Computed values

MgVI4, neutral vacancy on the I sublattice (v_I) (next to 2 Mg and 1 V) in a sheet, 36-atom cell, from the pure elements by DFT (PBEsol) -> energy of formation 3.23 eV
Bi2MnNiO6 in P21/c, Sn substituting for Bi, 1 in 8 by r2SCAN+rVV10 -> total spin moment m_s of the cell 21 Bohr magnetons, highest spin moment of any atom 3.428 Bohr magnetons